Calculated properties

Calculations on HF2⁻(aq) with NH4⁺(aq) cleaving the Si-Si bond of SiF2-Si on an edge of a ten-atom silicon cluster capped with H modelling a (100) surface (associative mechanism, 3 additional explicit waters, preformed etchant complex at 1 mol/L) with B3LYP-D4/C-PCM (remark: this method missed its lab check) yield a Gibbs energy rise at 25 °C (between the two points that set ωB97M-V's barrier) of 77.0 kJ/mol.
With B3LYP-D4/C-PCM, we obtain for the aqueous cleavage of the Si-Si bond of Si(SiH3)F2-SiH3 (a cluster model of silicon) by HF2⁻ (4 further explicit waters, etchant at 1 mol/L, associative path) (remark: this method missed its lab check) a Gibbs energy rise at 25 °C (between the two points that set ωB97M-V's barrier) of 75.3 kJ/mol.
With B3LYP-D4/C-PCM, we obtain for the cleavage by aqueous H3PO4 of the Sn–N bond in a SnF3-NHSn(OH)3 cluster modeling the oxidized surface of tin nitride (3 additional explicit water molecules, 1 M etchant, pathway in which the metal first binds the incoming group) (remark: this method missed its lab check; the metal has fewer neighbors than in many solids, so may react far more easily than its film; the metal may hold too few waters; ωB97M-V's barriers on metals are below measured ones; forms with a further bridge, which can be much lower, were left out) a Gibbs energy rise at 25 °C (between the two points that set ωB97M-V's barrier) of 95.8 kJ/mol.
Calculations on the Si-N bond-breaking reaction in wet etching of silicon nitride (modeled as a Si(NH2)F2-N(SiH3)2 cluster) by aqueous OH⁻ with N(CH3)4⁺ (associative mechanism, 3 additional explicit waters, preformed etchant complex at 1 mol/L) with B3LYP-D4/C-PCM (remark: this method missed its lab check; ωB97M-V's Si-N barriers are far below those from measured etch rates) yield a Gibbs energy rise at 25 °C (between the two points that set ωB97M-V's barrier) of 69.4 kJ/mol.
Calculations on the aqueous-phase scission of the Si-O linkage by H2PO4⁻ in the Si(CH3)2(OH)-OSiH3 cluster representing an organosilicate low-κ dielectric (3 added explicit waters, c(etchant) = 1 mol/L, along the associative path) with B3LYP-D4/C-PCM (remark: this method missed its lab check) yield a Gibbs energy rise at 25 °C (between the two points that set ωB97M-V's barrier) of 101.4 kJ/mol.
With B3LYP-D4/C-PCM, we obtain for the aqueous GeH2(SiH3)-SiH3 + F⁻ reaction (Ge–Si cleavage, SiGe cluster model) (cluster-continuum, 1 added explicit waters, etchant at 1 M, direct pathway without adduct intermediate) (remark: this method missed its lab check; with so few waters the barrier may be far off; ωB97M-V's barriers for Ge and SiGe are far above those from measured etch rates) a Gibbs energy rise at 25 °C (between the two points that set ωB97M-V's barrier) of 144.1 kJ/mol.
Calculations on the aqueous oxidation of the Ge-Si bond of GeH(OH)2-SiH3 (a cluster model of SiGe) by HO2⁻ (3 further explicit waters, etchant at 1 mol/L, multistep oxidation) with B3LYP-D4/C-PCM (remark: this method missed its lab check; ωB97M-V's barriers for Ge and SiGe are far above those from measured etch rates) yield a Gibbs energy rise at 25 °C (between the two points that set ωB97M-V's barrier) of 34.1 kJ/mol.
With B3LYP-D4/C-PCM, we obtain for the aqueous cleavage of the Si-O bond of SiH(GeH3)2-OH (a cluster model of SiGe) by HF (3 further explicit waters, etchant at 1 mol/L, associative path) (remark: this method missed its lab check) a Gibbs energy rise at 25 °C (between the two points that set ωB97M-V's barrier) of 65.8 kJ/mol.
Calculations on the aqueous cleavage of the Si-Si bond of Si(OH)2-Si on an edge of a ten-atom cage cut from silicon and capped with H, as on a (100) face (a cluster model of silicon) by acid hydrolysis with H3O⁺ (3 further explicit waters, etchant at 1 mol/L, direct path with no adduct) with B3LYP-D4/C-PCM (remark: this method missed its lab check; probably too high, as the hydronium must stay beside the bond) yield a Gibbs energy rise at 25 °C (between the two points that set ωB97M-V's barrier) of 137.5 kJ/mol.
With B3LYP-D4/C-PCM, we obtain for Si(OH)3–CH3 + H3O⁺(aq) (Si–C acid hydrolysis, low-k OSG cluster model) (no extra explicit H2O, [etchant] = 1 M, direct route, no adduct) (remark: this method missed its lab check; a structure keeps a stray imaginary mode; with so few waters the barrier may be far off) a Gibbs energy rise at 25 °C (between the two points that set ωB97M-V's barrier) of 135.9 kJ/mol.
With B3LYP-D4/C-PCM, we obtain for the aqueous Si(OSiH3)F2-OSiH3 + F⁻ reaction (Si–O cleavage, SiO2 cluster model) (1 extra explicit H2O, 1 M etchant, associative mechanism) (remark: this method missed its lab check; with so few waters the barrier may be far off) a Gibbs energy rise at 25 °C (between the two points that set ωB97M-V's barrier) of 92.5 kJ/mol.
With B3LYP-D4/C-PCM, we obtain for the NH3-mediated oxidation of the Si-H linkage of cluster SiH2(GeH3)-H (SiGe model) by H2O2 in H2O (1 mol dm⁻³ preassociated etchant, 3 further water molecules treated explicitly, oxidation in more than one elementary step) (remark: this method missed its lab check) a Gibbs energy rise at 25 °C (between the two points that set ωB97M-V's barrier) of 106.4 kJ/mol.
Calculations on the aqueous cleavage of the Si-O bond of Si(OSiH3)2F-OSiH3 (a cluster model of SiO2) by NH2OH (by its O) (3 further explicit waters, etchant at 1 mol/L, associative path) with B3LYP-D4/C-PCM (remark: this method missed its lab check) yield a Gibbs energy rise at 25 °C (between the two points that set ωB97M-V's barrier) of 78.0 kJ/mol.
With B3LYP-D4/C-PCM, we obtain for Si-Si bond oxidation in an aqueous medium with HO2⁻ as the oxidant (silicon represented by a Si(OH)3-SiH(SiH3)2 cluster) (explicit solvation by 3 extra waters, 1 molar etchant, oxidation in more than one elementary step) (remark: this method missed its lab check) a Gibbs energy rise at 25 °C (between the two points that set ωB97M-V's barrier) of 42.0 kJ/mol.
Calculations on W–O bond cleavage in WO2(OH)-OWO2OH (a cluster model of WO3) by H3PO4 in aqueous solution (1 further explicit water, [etchant] = 1 M, path with the metal binding the incoming group first) with B3LYP-D4/C-PCM (remark: this method missed its lab check; the metal has fewer neighbors than in many solids, so may react far more easily than its film; the metal may hold too few waters; ωB97M-V's barriers on metals are below measured ones; forms with a further bridge, which can be much lower, were left out) yield a Gibbs energy rise at 25 °C (between the two points that set ωB97M-V's barrier) of 52.8 kJ/mol.
With B3LYP-D4/C-PCM, we obtain for Ti-O bond scission in Ti(OSiH3)2(OH)-OSiH3 (Ti silicate cluster model) by aqueous HF in the presence of H3O⁺ (3 extra explicit H2O, [preassociated etchant] = 1 M, via initial coordination of the entering group to the metal) (remark: this method missed its lab check; the metal has fewer neighbors than in many solids, so may react far more easily than its film; the metal may hold too few waters; ωB97M-V's barriers on metals are below measured ones; forms with a further bridge, which can be much lower, were left out) a Gibbs energy rise at 25 °C (between the two points that set ωB97M-V's barrier) of 21.0 kJ/mol.
With B3LYP-D4/C-PCM, we obtain for the aqueous cleavage of the Si-O bond of SiF3-OSiF3 (a cluster model of SiO2) by HF2⁻ (3 further explicit waters, etchant at 1 mol/L, associative path) (remark: this method missed its lab check; rough, as its top isn't a saddle) a Gibbs energy rise at 25 °C (between the two points that set ωB97M-V's barrier) of 22.6 kJ/mol.
Calculations on the aqueous Si(SiH3)3–Br + F⁻ reaction (Si–Br scission, cluster model of Si after halogen etching) (3 added explicit waters, c(etchant) = 1 mol/L, along the associative path) with B3LYP-D4/C-PCM (remark: this method missed its lab check; rough, as its top isn't a saddle) yield a Gibbs energy rise at 25 °C (between the two points that set ωB97M-V's barrier) of 44.8 kJ/mol.
Calculations on Si–O bond scission in Si(OSiH3)F2-OSiH3, a molecular model of SiO2, via acidic hydrolysis with H3O⁺ in water (1 extra explicit H2O, 1 M etchant, associative mechanism) with B3LYP-D4/C-PCM (remark: this method missed its lab check; with so few waters the barrier may be far off) yield a Gibbs energy rise at 25 °C (between the two points that set ωB97M-V's barrier) of 114.8 kJ/mol.
Calculations on aqueous H2O2/HCl oxidation of the edge SiH2-Si bond on an H-terminated Si10 cage representing Si(100) (3 extra waters included explicitly, relative to the preassociated etchant at 1 M, single-step oxidation path) with B3LYP-D4/C-PCM (remark: this method missed its lab check) yield a Gibbs energy rise at 25 °C (between the two points that set ωB97M-V's barrier) of 129.8 kJ/mol.
With B3LYP-D4/C-PCM, we obtain for HF2⁻-induced splitting of SiF3-Ge(GeH3)3 (SiGe model cluster) at its Si–Ge bond under aqueous conditions (3 added explicit waters, c(etchant) = 1 mol/L, along the associative path) (remark: this method missed its lab check; rough, as its top isn't a saddle; ωB97M-V's barriers for Ge and SiGe are far above those from measured etch rates) a Gibbs energy rise at 25 °C (between the two points that set ωB97M-V's barrier) of 39.7 kJ/mol.
Calculations on OH⁻-induced splitting of In(OH)2(H2O)-AsH2 (InAs model cluster) at its In–As bond under aqueous conditions (1 M etchant, no further explicit water, hydrolysis) with B3LYP-D4/C-PCM (remark: this method missed its lab check; the metal has fewer neighbors than in many solids, so may react far more easily than its film; the metal may hold too few waters; with so few waters the barrier may be far off; ωB97M-V's barriers on metals are below measured ones) yield a Gibbs energy rise at 25 °C (between the two points that set ωB97M-V's barrier) of 126.0 kJ/mol.
Calculations on the aqueous cleavage of the Si-O bond of Si(OSi(OH)3)F2-OSi(OH)3 (a cluster model of SiO2) by acid hydrolysis with H3O⁺ (3 further explicit waters, etchant at 1 mol/L, associative path) with B3LYP-D4/C-PCM (remark: this method missed its lab check; probably too high, as the hydronium must stay beside the bond) yield a Gibbs energy rise at 25 °C (between the two points that set ωB97M-V's barrier) of 76.1 kJ/mol.
With B3LYP-D4/C-PCM, we obtain for Al–N bond cleavage in Al(OH)F(H2O)-NHAl(OH)2(H2O) (a cluster model of AlN) by HCl in aqueous solution (3 extra explicit H2O, [preassociated etchant] = 1 M, via initial coordination of the entering group to the metal) (remark: this method missed its lab check; the metal has fewer neighbors than in many solids, so may react far more easily than its film; the metal may hold too few waters; ωB97M-V's barriers on metals are below measured ones; forms with a further bridge, which can be much lower, were left out) a Gibbs energy rise at 25 °C (between the two points that set ωB97M-V's barrier) of 81.5 kJ/mol.
Calculations on the SiH-Si bond at a vertex of a ten-atom silicon cage with H caps, as on Si(111), under oxidation by ClO⁻ in water (explicit solvation by 3 extra waters, 1 molar etchant, oxidation in more than one elementary step) with B3LYP-D4/C-PCM (remark: this method missed its lab check; only the oxidant's O transfer was searched, and its Cl transfer may be much faster) yield a Gibbs energy rise at 25 °C (between the two points that set ωB97M-V's barrier) of 58.4 kJ/mol.
With B3LYP-D4/C-PCM, we obtain for Si-O bond cleavage in SiF-O by aqueous HF, at a vertex of the Si6O9 prism on the lateral edge between its two triangles, other vertices bearing H (SiO2 cluster model) (3 added explicit waters, c(etchant) = 1 mol/L, along the associative path) (remark: this method missed its lab check) a Gibbs energy rise at 25 °C (between the two points that set ωB97M-V's barrier) of 43.9 kJ/mol.
Calculations on the wet-etch step in which aqueous NH2O⁻ breaks the SiH(OH)-Si bond on a Si(100)-like edge of the H-capped Si10 cage (3 added explicit waters, c(etchant) = 1 mol/L, along the associative path) with B3LYP-D4/C-PCM (remark: this method missed its lab check) yield a Gibbs energy rise at 25 °C (between the two points that set ωB97M-V's barrier) of 48.1 kJ/mol.
Calculations on the water-induced splitting of the Si–N linkage of Si(NH2)3-NH2 (a molecular model of silicon nitride) in aqueous media (pure water, 6 explicit water molecules added, via the associative pathway) with B3LYP-D4/C-PCM (remark: this method missed its lab check; ωB97M-V's Si-N barriers are far below those from measured etch rates) yield a Gibbs energy rise at 25 °C (between the two points that set ωB97M-V's barrier) of 65.9 kJ/mol.
Calculations on the aqueous cleavage of the Si-F bond of Si(SiH3)3-F (a cluster model of silicon after a halogen's etch) by HO2⁻ (keeping its O-O bond) (3 added explicit waters, c(etchant) = 1 mol/L, along the associative path) with B3LYP-D4/C-PCM (remark: this method missed its lab check; another of the molecules may react from a side branch more easily) yield a Gibbs energy rise at 25 °C (between the two points that set ωB97M-V's barrier) of 28.1 kJ/mol.
Calculations on the aqueous oxidation of the Si-H bond of SiH2(NH2)-H (a cluster model of hydrogen-rich nitride or polysilazane) by peracetic acid (3 further explicit waters, etchant at 1 mol/L, multistep oxidation) with B3LYP-D4/C-PCM (remark: this method missed its lab check; probably overstates the barrier, as another protonated group would leave first) yield a Gibbs energy rise at 25 °C (between the two points that set ωB97M-V's barrier) of 48.3 kJ/mol.
With B3LYP-D4/C-PCM, we obtain for the Hf-O bond-breaking reaction in aqueous etching of Hf silicate by the F⁻ ion (cluster model HfF3-OSi(OH)3) (3 additional explicit water molecules, 1 M etchant, pathway in which the metal first binds the incoming group) (remark: this method missed its lab check; the metal has fewer neighbors than in many solids, so may react far more easily than its film; the metal may hold too few waters; ωB97M-V's barriers on metals are below measured ones; forms with a further bridge, which can be much lower, were left out) a Gibbs energy rise at 25 °C (between the two points that set ωB97M-V's barrier) of 68.0 kJ/mol.
With B3LYP-D4/C-PCM, we obtain for aqueous-phase silicon–nitrogen bond hydrolysis assisted by HF in silicon nitride modeled as the Si(OH)3-NHSiH3 cluster (3 added explicit waters, c(etchant) = 1 mol/L, along the associative path) (remark: this method missed its lab check; another of the molecules may react from a side branch more easily; ωB97M-V's Si-N barriers are far below those from measured etch rates) a Gibbs energy rise at 25 °C (between the two points that set ωB97M-V's barrier) of 49.8 kJ/mol.